{"compound": "rock-salt CdO", "system": "-3% uniaxial strain along [001]", "method": "DFT-LDA", "mean density of states in a window of roughly ±0.2 eV centred on EF [states/eV per atom]": 0.144, "elastic strain energy [meV/atom]": 7.300, "longitudinal stress in uniaxial tension (+) or compression (−) [GPa]": -6.475}
{"compound": "rhombohedral ordered CoGa0.75Al0.25", "space_group": "#166", "system": "at 1.5 GPa", "method": "HSEsol", "mean density of states in a window of roughly ±0.2 eV centred on EF [states/eV per atom]": 0.243}
{"compound": "cubic Y3PbC", "space_group": "#221", "method": "DFT-LDA", "mean density of states in a window of roughly ±0.2 eV centred on EF [states/eV per atom]": 0.474}
{"compound": "CoV", "space_group": "Pm-3m", "system": "+1% uniaxial strain along [110]", "method": "PBEsol+SOC", "mean density of states in a window of roughly ±0.2 eV centred on EF [states/eV per atom]": 1.088, "maximum site-projected spin moment [μB]": 1.175, "magnitude of the largest atomic orbital magnetic moment [μB]": 0.038}
{"compound": "hexagonal Mg3RuPd2Sn3", "space_group": "#189", "method": "vdW-DF-cx", "remark": "doubtful", "mean density of states in a window of roughly ±0.2 eV centred on EF [states/eV per atom]": 0.482}
{"compound": "tetragonal V5Ru4Co", "space_group": "#123", "method": "SCAN+rVV10", "remark": "doubtful: the average over energy may be far from the value at the Fermi level itself, and can even change the other way", "mean density of states in a window of roughly ±0.2 eV centred on EF [states/eV per atom]": 0.822}
{"compound": "orthorhombic ordered LaScHf0.5Zr0.5Pt2", "space_group": "#21", "system": "+4.5% shear strain between [100] and [001]", "method": "GGA-PBEsol", "mean density of states in a window of roughly ±0.2 eV centred on EF [states/eV per atom]": 0.833, "elastic strain energy [meV/atom]": 7.059, "σ_shear [GPa]": 2.208}
{"compound": "orthorhombic TaSe2", "space_group": "#42", "method": "optB88-vdW", "mean density of states in a window of roughly ±0.2 eV centred on EF [states/eV per atom]": 0.847, "mean carrier speed at the Fermi energy [10⁵ m/s]": 2.479}
{"compound": "monoclinic Fe3CoPt2", "space_group": "#10", "system": "-3.6% biaxial strain in the (010) plane", "method": "r²SCAN", "mean density of states in a window of roughly ±0.2 eV centred on EF [states/eV per atom]": 0.393, "DOS spin polarization near EF [%]": -39.95, "maximum site-projected spin moment [μB]": 3.074}
{"compound": "Pb2VO4", "space_group": "I4/mmm", "system": "on the lattice of Ba2VO4", "method": "PBEsol+SOC", "mean density of states in a window of roughly ±0.2 eV centred on EF [states/eV per atom]": 0.445, "maximum site-projected spin moment [μB]": 0.839, "magnitude of the largest atomic orbital magnetic moment [μB]": 0.005}
{"compound": "PdNi2B", "space_group": "Cmcm", "system": "+1% biaxial strain in the (001) plane", "method": "r²SCAN", "mean density of states in a window of roughly ±0.2 eV centred on EF [states/eV per atom]": 0.608, "elastic strain energy [meV/atom]": 1.321, "average of the two in-plane principal stresses (tension taken as positive) [GPa]": 1.981}
{"compound": "orthorhombic MgCu2GeTe4", "space_group": "#38", "method": "GGA-PBEsol", "mean density of states in a window of roughly ±0.2 eV centred on EF [states/eV per atom]": 0.357}
{"compound": "cubic CoPtAs", "space_group": "#216", "method": "r²SCAN", "mean density of states in a window of roughly ±0.2 eV centred on EF [states/eV per atom]": 0.559, "mean carrier speed at the Fermi energy [10⁵ m/s]": 5.872, "DOS spin polarization near EF [%]": 6.62, "isotropic shear modulus μ (Hill approximation) [GPa]": 40.71, "Young's modulus (Voigt–Reuss–Hill average) [GPa]": 111.4, "elastic constant C44 [GPa]": 43.67}
{"compound": "hexagonal ZnAuSb", "space_group": "#186", "system": "-1.5% biaxial strain in the (0001) plane", "method": "rMS-RPBEl", "mean density of states in a window of roughly ±0.2 eV centred on EF [states/eV per atom]": 0.397}
{"compound": "C11b Cr2Al", "system": "+1% uniaxial strain along [100]", "method": "r²SCAN", "mean density of states in a window of roughly ±0.2 eV centred on EF [states/eV per atom]": 0.785, "mean carrier speed at the Fermi energy [10⁵ m/s]": 2.987, "elastic strain energy [meV/atom]": 1.165, "longitudinal stress in uniaxial tension (+) or compression (−) [GPa]": 2.970}
{"compound": "Ca3Ga4Si2", "space_group": "C2/m", "method": "DFT-LDA", "mean density of states in a window of roughly ±0.2 eV centred on EF [states/eV per atom]": 0.302}